SnGaCo (I4/mmm)
functional: r2SCAN
states at the Fermi level per eV per atom of its element (Co 3d): 0.62
states at the Fermi level per eV per atom of its element (Ga 4s): 0.018
states at the Fermi level per eV per atom of its element (Ga 4p): 0.12
states at the Fermi level per eV per atom of its element (Sn 5s): 0.058
states at the Fermi level per eV per atom of its element (Sn 5p): 0.15

CaCuSn2 (Cmcm)
functional: r2SCAN
states at the Fermi level per eV per atom of its element (Ca 3d): 0.31
states at the Fermi level per eV per atom of its element (Cu 3d): 0.080
states at the Fermi level per eV per atom of its element (Sn 5s): 0.046
states at the Fermi level per eV per atom of its element (Sn 5p): 0.33

In2Mg3Ba (C2/m)
functional: r2SCAN
states at the Fermi level per eV per atom of its element (Ba 5d): 0.58
states at the Fermi level per eV per atom of its element (In 5s): 0.027
states at the Fermi level per eV per atom of its element (In 5p): 0.91

epsilon-Al8Fe5
functional: r2SCAN
states at the Fermi level per eV per atom of its element (Fe 3d): 0.65
states at the Fermi level per eV per atom of its element (Al 3p): 0.16

Rh5TaTi2 (Pbam)
functional: r2SCAN
states at the Fermi level per eV per atom of its element (Ti 3d): 0.30
states at the Fermi level per eV per atom of its element (Ta 5d): 0.35
states at the Fermi level per eV per atom of its element (Rh 4d): 0.24

CuPt4Ca2Sb3 (P-4m2)
functional: r2SCAN
states at the Fermi level per eV per atom of its element (Ca 3d): 0.28
states at the Fermi level per eV per atom of its element (Pt 5d): 0.32
states at the Fermi level per eV per atom of its element (Cu 3d): 0.12
states at the Fermi level per eV per atom of its element (Sb 5s): 0.041
states at the Fermi level per eV per atom of its element (Sb 5p): 0.41

Ru2LaB2 (I4/mmm)
functional: r2SCAN
states at the Fermi level per eV per atom of its element (La 5d): 0.62
states at the Fermi level per eV per atom of its element (La 4f): 0.040
states at the Fermi level per eV per atom of its element (Ru 4d): 0.43
states at the Fermi level per eV per atom of its element (B 2p): 0.22

Mg2ZrPt (Cmcm)
functional: r2SCAN
states at the Fermi level per eV per atom of its element (Zr 4d): 1.25
states at the Fermi level per eV per atom of its element (Pt 5d): 0.17

Cr4MgS8 (R-3m)
functional: r2SCAN
states at the Fermi level per eV per atom of its element (Cr 3d): 0.34
states at the Fermi level per eV per atom of its element (S 3p): 0.35

SnPd5La12 (Immm)
functional: r2SCAN
states at the Fermi level per eV per atom of its element (La 5d): 1.04
states at the Fermi level per eV per atom of its element (La 4f): 0.10
states at the Fermi level per eV per atom of its element (Pd 4d): 0.12
states at the Fermi level per eV per atom of its element (Sn 5s): 0.025
states at the Fermi level per eV per atom of its element (Sn 5p): 0.33

CuPtPdSc (I-4m2)
functional: r2SCAN
states at the Fermi level per eV per atom of its element (Sc 3d): 0.40
states at the Fermi level per eV per atom of its element (Pd 4d): 0.074
states at the Fermi level per eV per atom of its element (Pt 5d): 0.080
states at the Fermi level per eV per atom of its element (Cu 3d): 0.060

Zr3Hf3GeSb2 (P-62m)
functional: r2SCAN
states at the Fermi level per eV per atom of its element (Hf 5d): 0.39
states at the Fermi level per eV per atom of its element (Zr 4d): 0.47
states at the Fermi level per eV per atom of its element (Ge 4s): 0.005
states at the Fermi level per eV per atom of its element (Ge 4p): 0.053
states at the Fermi level per eV per atom of its element (Sb 5s): 0.004
states at the Fermi level per eV per atom of its element (Sb 5p): 0.054